Calculated properties

Within r2SCAN+rVV10, P63/mmc Mo2GaC(0001) on I41/a SrZnF4(101) (remark: this method failed a lab check: work of separation) is found to have an ideal work of separation (W_sep) of 1.82 J/m². Within r2SCAN+rVV10, tetragonal Sn(100) deposited on orthorhombic TiGe2(111) is found to have an ideal work of separation (W_sep) of 1.04 J/m², a shortest film–substrate distance of 2.78 Å and a ΔΦ (Sn relative to TiGe2) of -0.487 eV. Within r2SCAN+rVV10, tetragonal Pt2Si(100) deposited on tetragonal Cu2CdGeTe4(001) (remark: this method failed a lab check: work of separation) is found to have an ideal work of separation (W_sep) of 1.13 J/m². Within r2SCAN+rVV10, tetragonal Ta2Ni(101) deposited on cubic Ni(100), fit 2 is found to have an ideal work of separation (W_sep) of 5.29 J/m², a shortest film–substrate distance of 2.28 Å and a ΔΦ (Ta2Ni relative to Ni) of -0.610 eV. cubic HfN(100) deposited on tetragonal BAsO4(100) was studied in r2SCAN+rVV10 (remark: this method failed a lab check: work of separation), where its ideal work of separation (W_sep) equals 3.19 J/m². Within r2SCAN+rVV10, Pnma Sb2Se3(101) on I4/mmm Ba2ZrO4(001) is found to have an ideal work of separation (W_sep) of 0.301 J/m², a shortest film–substrate distance of 2.94 Å and an interfacial dipole of 1.10 eV. orthorhombic CuTe(001) deposited on tetragonal Zr2Ni(101) was studied in r2SCAN+rVV10, where its ideal work of separation (W_sep) equals 2.61 J/m², its shortest film–substrate distance equals 2.55 Å and its ΔΦ (CuTe relative to Zr2Ni) equals 1.25 eV. orthorhombic Cu2MgSiS4(010) deposited on tetragonal CuPN2(110) was studied in r2SCAN+rVV10, where its ideal work of separation (W_sep) equals 0.762 J/m², its shortest film–substrate distance equals 1.95 Å and its interfacial dipole equals -0.0529 eV. cubic Pd(111) deposited on orthorhombic Ta3N5(001) was studied in r2SCAN+rVV10 (remark: this method failed a lab check: work of separation), where its ideal work of separation (W_sep) equals 2.14 J/m². Within r2SCAN+rVV10, orthorhombic ZnAs(010) deposited on cubic Si(100), fit 2 is found to have an ideal work of separation (W_sep) of 1.42 J/m², a shortest film–substrate distance of 2.28 Å and an interfacial dipole of -0.443 eV. Within r2SCAN+rVV10, hexagonal PtSn(10-11) deposited on W(110) [Im-3m] is found to have an ideal work of separation (W_sep) of 3.57 J/m², a shortest film–substrate distance of 2.54 Å and a ΔΦ (PtSn relative to W) of -0.352 eV. Within r2SCAN+rVV10, TiSi2(111) [Fddd] deposited on cubic Na2Te(111) (remark: this method failed a lab check: work of separation) is found to have an ideal work of separation (W_sep) of 0.470 J/m².